Simulation summary

We ran r²SCAN on Ge3Si2O(PO4)6 (P-31c) and found that its bulk modulus is 81 GPa. When In$_2$Pt$_2$Ba (I4/mmm) is calculated with r²SCAN, the CIE 1976 lightness is 81, the CIE 1976 a* coordinate is 3, the b* coordinate in CIELAB colour space is 19 and the metric chroma C*$_{ab}$ is 19. When AlBeAcO$_4$ (I-4) is calculated with r²SCAN, the energy separation ΔE to the next valence band is 0.00 eV. We ran r²SCAN on Na$_2$RbSbF$_6$ (R3) and found that its main component V$_{zz}$ of the EFG tensor at Rb is 2.10 ×10²¹ V/m², its asymmetry parameter of the electric field gradient at Rb is 0.00, its Rb quadrupolar coupling constant C$_Q$ (absolute value) is 6.79 MHz, its highest pure quadrupole resonance frequency of rubidium is 3.40 MHz, its main component V$_{zz}$ of the EFG tensor at Sb is -24.0 ×10²¹ V/m² and its asymmetry parameter of the electric field gradient at Sb is 0.00.